1. cubic ordered In0.75Al1.25O3 (Ia-3d, No. 230): r2SCAN formation energy from the elements -2.73 eV atom⁻¹
2. Mg4SiAs (Cmmm): r²SCAN, with independent particles thin-film extinction coefficient (k) at λ = 365 nm 2.47, film n at 365 nm 3.07
3. KSr2V4Si2N11 (P4bm), (101) surface: r2SCAN (remark: may be polar) surface formation energy 1.59 J/m^2
4. tetragonal Sn2CdBeAs4 (I-42m, No. 121): HSE06+D3 calculated band-gap energy 0.76 eV
5. orthorhombic TaCuAgRbTe4 (Ama2, No. 40): r2SCAN atomic volume 34.1 Å^3/atom
6. monoclinic Ru2Ba7O12 (P2_1, No. 4): r2SCAN total magnetic moment per atom 0.00 μB per atom
7. tetragonal Cd2SiAs4 (I-4, No. 82): r2SCAN formation energy from the elements 0.06 eV atom⁻¹
8. triclinic Al2Ni2CuCs5O10 (P1, No. 1): r²SCAN+U (remark: the magnetic order is undecided) highest magnetic moment on any atom 0.86 μB, spontaneous magnetization 0.00 T, energy gain of the FM state over the most stable alternative spin configuration 0.0 meV per magnetic atom
9. cubic Cu3TaTe4 (copper tantalum telluride) (P-43m, No. 215), temperature: 300: Boltzmann equation in PET-MAD, on a structure that the potential relaxed and DFT didn't mean lattice thermal conductivity κ_L at 300 K (BTE, machine learning potential) 5.80 W/mK, lattice thermal conductivity along the most conductive direction at 300 K from the Boltzmann transport equation with a machine-learned potential 5.80 W/mK, smallest eigenvalue of κ_lat (ML potential, phonon BTE, T = 300 K) 5.80 W/mK, ratio of maximum to minimum directional lattice thermal conductivity at 300 K from the Boltzmann transport equation with a machine learning interatomic potential 1.00, orientation-averaged phonon thermal conductivity at 300 K excluding phonon-isotope scattering (BTE with MLIP force constants) 5.88 W/mK, mode-averaged relative phonon linewidth ⟨Γ/ω⟩ (MLFF + BTE, 300 K) 1.36 %
10. orthorhombic RuFe2Te3Se3 (P2_12_12_1, No. 19): Meep, on r²SCAN+rVV10 with the gap of HSE06 wire grid polarizer contrast ratio at 365 nm 47.3 dB, transmittance of the wire-grid polariser at a wavelength of 365 nm 54 %
11. tetragonal Be2GeS4 (I-4, No. 82): r2SCAN modulus of rigidity (G) 48 GPa, elastic modulus 117 GPa
12. Sc4GeS3 (I4/mmm): r2SCAN ρ(300 K) for 8 nm × 8 nm wire (r2SCAN, SOC-corrected where applicable) 35.4 μΩ-cm, electron Drude lifetime τ_D at T = 300 K from r2SCAN, with spin–orbit correction if any 10.6 fs, r2SCAN Ziman electron-phonon resistivity at 77 K, SOC-corrected where applicable 2.43 μΩ-cm, Drude plasma energy at the r2SCAN level, with any correction for the spin-orbit interaction 4.59 eV, temperature coefficient of the phonon-limited resistivity at 300 K (r2SCAN, with any spin-orbit correction) 0.383 % per K, electrical resistivity anisotropy ratio (max/min) 1.03